Crystal  Space group  Theory  Remark  Enthalpy of formation [eV per atom]
Co<sub>3</sub>NiTi<sub>2</sub>  Amm2, orthorhombic  PBE  doubtful: it includes the strain energy of another functional's geometry  -0.25
Li<sub>4</sub>SiCO<sub>6</sub>  C2, monoclinic  PBEsol  doubtful: it includes the strain energy of another functional's geometry  -2.05